{"compound": "crystalline AgIr deposited on amorphous HfO2, interfacial oxygen 2 nm⁻²", "method": "r2SCAN with HSE06 band edges", "remark": "a learned potential made the glass; doubtful", "p-type Schottky barrier height [eV]": 2.767}
{"compound": "Sn3Ni deposited on amorphous HfO2", "method": "r2SCAN with HSE06 band edges", "remark": "a learned potential made the glass; doubtful", "p-type Schottky barrier height [eV]": 3.654}
{"compound": "Os3Sr deposited on amorphous HfSiO4", "method": "r2SCAN with HSE06 band edges", "remark": "a learned potential made the glass; doubtful", "p-type Schottky barrier height [eV]": 5.145}
{"compound": "V3Ca deposited on amorphous HfO2", "method": "r2SCAN with HSE06 band edges", "remark": "a learned potential made the glass; doubtful", "p-type Schottky barrier height [eV]": 4.60}
{"compound": "Cu on amorphous HfSiO4", "method": "r2SCAN with HSE06 band edges", "remark": "a learned potential made the glass; doubtful", "p-type Schottky barrier height [eV]": 4.288}
{"compound": "amorphous SrO/4H-SiC heterojunction", "method": "r2SCAN with hybrid band edges", "remark": "a learned potential made the glass", "ΔEv (hole barrier) [eV]": 1.859}
{"compound": "crystalline Ta3Mo deposited on amorphous HfO2, interfacial oxygen 7 nm⁻²", "method": "r2SCAN with HSE06 band edges", "remark": "a learned potential made the glass; doubtful", "p-type Schottky barrier height [eV]": 4.112}
{"compound": "crystalline V3TaC4 deposited on amorphous ZrO2, interfacial oxygen 7 nm⁻²", "method": "r2SCAN with HSE06 band edges", "remark": "a learned potential made the glass; doubtful", "p-type Schottky barrier height [eV]": 3.855}
{"compound": "largely disordered AlSr deposited on amorphous Al2O3", "method": "r2SCAN with HSE06 band edges", "remark": "a learned potential made the glass; doubtful", "p-type Schottky barrier height [eV]": 5.25}
{"compound": "crystalline Nb deposited on amorphous Al2O3, interfacial oxygen 2 nm⁻²", "method": "r2SCAN with HSE06 band edges", "remark": "a learned potential made the glass; doubtful", "p-type Schottky barrier height [eV]": 4.368}
{"compound": "crystalline MgTa deposited on amorphous Al2O3", "method": "r2SCAN with HSE06 band edges", "remark": "a learned potential made the glass; doubtful", "p-type Schottky barrier height [eV]": 4.801}
{"compound": "CdHf deposited on amorphous HfSiO4", "method": "r2SCAN with HSE06 band edges", "remark": "a learned potential made the glass; doubtful", "p-type Schottky barrier height [eV]": 4.985}
{"compound": "FePb deposited on amorphous SiO2", "method": "r2SCAN with HSE06 band edges", "remark": "a learned potential made the glass; doubtful", "p-type Schottky barrier height [eV]": 5.227}
{"compound": "largely disordered CuZr deposited on amorphous HfO2, interfacial oxygen 7 nm⁻²", "method": "r2SCAN with HSE06 band edges", "remark": "a learned potential made the glass; doubtful", "p-type Schottky barrier height [eV]": 4.204}
{"compound": "amorphous Ti0.6B0.4O1.31N0.33/GaN heterojunction", "method": "r2SCAN with hybrid band edges", "remark": "a learned potential made the glass", "ΔEv (hole barrier) [eV]": 0.255}
{"compound": "Zn3Cd on amorphous HfO2", "method": "r2SCAN with HSE06 band edges", "remark": "a learned potential made the glass; doubtful", "p-type Schottky barrier height [eV]": 4.093}
{"compound": "amorphous Sn0.6Ta0.4O2.2/4H-SiC heterojunction", "method": "r2SCAN with hybrid band edges", "remark": "a learned potential made the glass", "ΔEv (hole barrier) [eV]": 2.214}
{"compound": "amorphous Ho0.7Al0.3O1.5/GaN heterojunction", "method": "r2SCAN with hybrid band edges", "remark": "a learned potential made the glass; 4f levels left out", "ΔEv (hole barrier) [eV]": 1.341}
{"compound": "largely disordered ScY deposited on amorphous ZrO2, interfacial oxygen 2 nm⁻²", "method": "r2SCAN with HSE06 band edges", "remark": "a learned potential made the glass; doubtful", "p-type Schottky barrier height [eV]": 4.396}
{"compound": "crystalline WC deposited on amorphous ZrO2, interfacial oxygen 4.5 nm⁻²", "method": "r2SCAN with HSE06 band edges", "remark": "a learned potential made the glass; doubtful", "p-type Schottky barrier height [eV]": 2.827}
{"compound": "largely disordered Pb3W deposited on amorphous ZrO2, interfacial oxygen 7 nm⁻²", "method": "r2SCAN with HSE06 band edges", "remark": "a learned potential made the glass; doubtful", "p-type Schottky barrier height [eV]": 3.485}
{"compound": "NiTl deposited on amorphous HfSiO4", "method": "r2SCAN with HSE06 band edges", "remark": "a learned potential made the glass; doubtful", "p-type Schottky barrier height [eV]": 4.729}
{"compound": "V2AlC(0001) deposited on BiOF(001)", "method": "r2SCAN+rVV10 with HSE06 band edges", "remark": "this method failed a lab check: a barrier's change between two metals on one substrate", "p-type Schottky barrier height [eV]": 3.46}
{"compound": "crystalline MoPt on amorphous ZrO2 with 2 O/nm² between them", "method": "r2SCAN with HSE06 band edges", "remark": "a learned potential made the glass; doubtful", "p-type Schottky barrier height [eV]": 3.202}